We ran vdW-DF3-opt2 on the CuZr₈ (001) surface [I4/mmm] (6.3 Å thick layer) (remark: doubtful: it includes the strain energy of another functional's geometry) and found that its specific surface energy is 1.7 J/m2.